{"formula": "indium gallium oxide (amorphous, 1 In per 5 Ga)", "case": "Ga atom (bonded to 4 O; 3.84 Å from the defect) at an O vacancy (charge +2; the missing O was bonded to 1 In and 2 Ga; nearest metals Ga at 2.1 Å, Ga at 2.4 Å, In at 2.5 Å, Ga at 3.6 Å and Ga at 3.6 Å)", "xc": "r²SCAN", "remark": "such values missed their lab check; a learned potential made the glass; includes a lasting rearrangement of the glass; the sign means little, as η is near 1", "NQCC C_Q for Ga-71 [MHz]": -15.5, "EFG tensor asymmetry": 0.94}
{"formula": "amorphous mixed oxide of indium, gallium and zinc in the atomic proportions 3:2:1", "case": "Ga atom (bonded to 5 O at 1.87 to 2.07 Å), defect-free, quenched sample 3", "xc": "LAK on r2SCAN geometries", "remark": "such values missed their lab check; a learned potential made the glass", "NQCC C_Q for Ga-71 [MHz]": 19.1}
{"formula": "gallium zinc oxide (amorphous, 5 Ga per 1 Zn)", "case": "Ga atom (bonded to 5 O; 3.43 Å from the defect) at interstitial H (charge +1; as a hydroxyl; nearest metals Ga at 2.3 Å, Ga at 2.8 Å, Ga at 2.9 Å, Zn at 2.9 Å and Ga at 3.1 Å)", "xc": "LAK on r2SCAN geometries", "remark": "such values missed their lab check; a learned potential made the glass", "NQCC C_Q for Ga-71 [MHz]": 24.0}
{"formula": "amorphous mixed oxide of indium, gallium and zinc in the atomic proportions 2:3:1", "case": "Ga atom (bonded to 4 O; 3.48 Å from the defect) at an O vacancy holding two H (charge 0; as two H on metals; the missing O was bonded to 2 In and 2 Ga; nearest metals Ga at 2.2 Å, In at 2.3 Å, In at 2.4 Å, Ga at 2.5 Å and In at 3.4 Å)", "xc": "r²SCAN", "remark": "such values missed their lab check; a learned potential made the glass", "NQCC C_Q for Ga-71 [MHz]": -8.0, "EFG tensor asymmetry": 0.16}
{"formula": "gallium zinc oxide (amorphous, 2 Ga per 1 Zn)", "case": "Ga atom (bonded to 4 O; 2.93 Å from the defect) at an O vacancy with one H 4.1 Å away (charge -1; as H on metal; the missing O was bonded to 2 Ga and 1 Zn; the metals nearest to the vacant site are Zn at 1.3 Å, Ga at 1.4 Å, Ga at 2.5 Å, Ga at 3.3 Å and Ga at 3.7 Å)", "xc": "HSE06 on r2SCAN geometries", "remark": "such values missed their lab check; a learned potential made the glass; metals trap two of the electrons; includes a lasting rearrangement of the glass", "NQCC C_Q for Ga-71 [MHz]": 18.0}
{"formula": "amorphous-phase Ga2O3", "case": "Ga atom (bonded to 4 O at 1.81 to 1.90 Å), defect-free, quenched sample 7", "xc": "r2SCAN with semicore states", "remark": "such values missed their lab check; a learned potential made the glass", "NQCC C_Q for Ga-71 [MHz]": 16.3}
{"formula": "amorphous mixed oxide of indium, gallium and zinc in the atomic proportions 1:4:1", "case": "Ga atom (bonded to 5 O; 3.94 Å from the defect) at an O vacancy holding one H (charge -1; as H on metal; the missing O was bonded to 2 Ga and 1 Zn; nearest metals Zn at 1.6 Å, Ga at 1.7 Å, Ga at 1.9 Å, Ga at 3.2 Å and Ga at 3.2 Å)", "xc": "HSE06 on r2SCAN geometries", "remark": "such values missed their lab check; a learned potential made the glass; metals trap two of the electrons, and in HSE06 such forms are almost never as stable as charge +1", "NQCC C_Q for Ga-71 [MHz]": 10.3}
{"formula": "gallium zinc oxide (amorphous, 1 Ga per 1 Zn)", "case": "Ga atom (bonded to 5 O; to 4 O without the defect; 2.43 Å from the defect) at an O vacancy holding two H (charge +2; as one H on metal and a hydroxyl; the missing O was bonded to 2 Ga and 1 Zn; nearest metals Ga at 1.5 Å, Zn at 2.4 Å, Ga at 2.5 Å, Zn at 3.1 Å and Zn at 3.3 Å)", "xc": "r²SCAN", "remark": "such values missed their lab check; a learned potential made the glass", "NQCC C_Q for Ga-71 [MHz]": -27.2, "EFG tensor asymmetry": 0.11}
{"formula": "amorphous mixed oxide of indium, gallium and zinc in the atomic proportions 1:1:2", "case": "Ga atom (bonded to 4 O; 3.19 Å from the defect) at an O vacancy holding one H (charge +1; as H on metal; the missing O was bonded to 2 Ga and 1 Zn; nearest metals Ga at 1.8 Å, Zn at 2.2 Å, Ga at 2.9 Å, Zn at 3.1 Å and Zn at 3.2 Å)", "xc": "HSE06 on r2SCAN geometries", "remark": "such values missed their lab check; a learned potential made the glass; includes a lasting rearrangement of the glass; the sign means little, as η is near 1", "NQCC C_Q for Ga-71 [MHz]": 22.2}
{"formula": "a-InGaZnO4 (cooling rate 3 K/ps)", "case": "Ga atom (bonded to 4 O at 1.82 to 1.95 Å), defect-free, quenched sample 6", "xc": "r2SCAN with semicore states", "remark": "such values missed their lab check; a learned potential made the glass", "NQCC C_Q for Ga-71 [MHz]": 27.1}
{"formula": "gallium zinc oxide (amorphous, 1 Ga per 5 Zn)", "case": "Ga atom (bonded to 4 O at 1.81 to 1.93 Å), defect-free, quenched sample 3", "xc": "r2SCAN with semicore states", "remark": "such values missed their lab check; a learned potential made the glass", "NQCC C_Q for Ga-71 [MHz]": -21.7}
{"formula": "amorphous mixed oxide of indium, gallium and zinc in the atomic proportions 3:1:1", "case": "Ga atom (bonded to 4 O; 3.24 Å from the defect) at interstitial H (charge -1; as a hydroxyl; nearest metals Ga at 2.5 Å, In at 2.6 Å, In at 2.7 Å, Zn at 2.8 Å and In at 2.8 Å)", "xc": "HSE06 on r2SCAN geometries", "remark": "such values missed their lab check; a learned potential made the glass; it may ionize in a larger cell; metals trap two of the electrons, and in HSE06 such forms are almost never as stable as charge +1", "NQCC C_Q for Ga-71 [MHz]": -17.8}
{"formula": "amorphous mixed oxide of indium, gallium and zinc in the atomic proportions 1:2:1", "case": "Ga atom (bonded to 4 O; 3.88 Å from the defect) at an O vacancy holding one H (charge +1; as H on metal; the missing O was bonded to 1 In and 2 Ga; nearest metals Ga at 1.8 Å, Ga at 2.2 Å, In at 3.3 Å, In at 3.4 Å and Ga at 3.5 Å)", "xc": "r²SCAN", "remark": "such values missed their lab check; a learned potential made the glass", "NQCC C_Q for Ga-71 [MHz]": -12.9, "EFG tensor asymmetry": 0.39}
{"formula": "amorphous mixed oxide of indium, gallium and zinc in the atomic proportions 4:1:1", "case": "Ga atom (bonded to 4 O; 2.71 Å from the defect) at an O vacancy with one H 4.1 Å away (charge -1; as H on metal; the missing O was bonded to 3 In and 1 Ga; the metals nearest to the vacant site are In at 1.6 Å, In at 1.7 Å, In at 2.5 Å, In at 3.3 Å and In at 3.4 Å)", "xc": "LAK on r2SCAN geometries", "remark": "such values missed their lab check; a learned potential made the glass; it may ionize in a larger cell; metals trap two of the electrons, and in HSE06 such forms are almost never as stable as charge +1", "NQCC C_Q for Ga-71 [MHz]": 22.0}
{"formula": "indium gallium oxide (amorphous, 2 In per 1 Ga)", "case": "Ga atom (bonded to 5 O; 2.74 Å from the defect) at interstitial H (charge +1; as a hydroxyl; nearest metals In at 2.5 Å, In at 2.7 Å, Ga at 2.7 Å, In at 2.7 Å and In at 2.9 Å)", "xc": "HSE06 on r2SCAN geometries", "remark": "such values missed their lab check; a learned potential made the glass", "NQCC C_Q for Ga-71 [MHz]": -11.9}
{"formula": "amorphous mixed oxide of indium, gallium and zinc in the atomic proportions 1:1:4", "case": "Ga atom (bonded to 4 O; 3.97 Å from the defect) at interstitial H (charge -1; as H on metal; nearest metals Zn at 1.6 Å, Zn at 1.7 Å, In at 2.9 Å, In at 2.9 Å and Zn at 3.0 Å)", "xc": "LAK on r2SCAN geometries", "remark": "such values missed their lab check; a learned potential made the glass; usually not the lowest form at this charge", "NQCC C_Q for Ga-71 [MHz]": 11.5}
{"formula": "indium gallium oxide (amorphous, 1 In per 2 Ga)", "case": "Ga atom (bonded to 4 O; 3.59 Å from the defect) at interstitial H (charge -1; as H on metal; nearest metals In at 1.7 Å, In at 2.3 Å, Ga at 3.0 Å, In at 3.1 Å and Ga at 3.1 Å)", "xc": "LAK on r2SCAN geometries", "remark": "such values missed their lab check; a learned potential made the glass; usually not the lowest form at this charge", "NQCC C_Q for Ga-71 [MHz]": 15.4}
{"formula": "amorphous Ga-Zn oxide (Ga:Zn = 1:2)", "case": "Ga atom (bonded to 4 O; 2.80 Å from the defect) at interstitial H (charge -1; as a hydroxyl; nearest metals Ga at 2.4 Å, Ga at 2.5 Å, Zn at 2.8 Å, Ga at 2.8 Å and Zn at 3.3 Å)", "xc": "r²SCAN", "remark": "such values missed their lab check; a learned potential made the glass; it may ionize in a larger cell; metals trap two of the electrons, and in HSE06 such forms are almost never as stable as charge +1; includes a lasting rearrangement of the glass", "NQCC C_Q for Ga-71 [MHz]": -19.0, "EFG tensor asymmetry": 0.07}
{"formula": "amorphous In-Ga oxide (In:Ga = 1:1)", "case": "Ga atom (with a share of the trapped electrons; neighbours O at 1.90, 1.93 and 1.93 Å; nearest metal Ga at 2.66 Å; 1.64 Å from the defect) at an O vacancy (charge 0; the missing O was bonded to 3 Ga; nearest metals Ga at 1.5 Å, Ga at 1.6 Å, Ga at 2.4 Å, In at 3.4 Å and Ga at 3.4 Å)", "xc": "r²SCAN", "remark": "such values missed their lab check; a learned potential made the glass", "NQCC C_Q for Ga-71 [MHz]": -16.3, "EFG tensor asymmetry": 0.52}